formula	symmetry	method	result
CaPtSn	#189	r²SCAN	plasma frequency 3.82 eV; rms Fermi velocity 5.51 ×10⁵ m/s; resistivity times mean free path 20.5 ×10⁻¹⁶ Ω m²; lowest plasma frequency 3.35 eV; highest plasma frequency 4.04 eV; resistivity times mean free path along best axis 19.3 ×10⁻¹⁶ Ω m²
Li3MnV(P2O7)2	#1	r2SCAN+U	electrons per atom (filled shells, O 2p) 5.1; band centre from the valence band top (filled shells, O 2p) -4.45 eV
Ba2PdPoO6	Fm-3m	HSE06	computed band gap 0.72 eV
Zr2Zn3Ga3	#47	r²SCAN	electrons per atom (filled shells, Zr 4d) 3.7; band centre from the Fermi level (filled shells, Zr 4d) -2.22 eV; electrons per atom (filled shells, Zn 3d) 9.9; band centre from the Fermi level (filled shells, Zn 3d) -7.53 eV; electrons per atom (filled shells, Ga 4s) 1.2; band centre from the Fermi level (filled shells, Ga 4s) -6.76 eV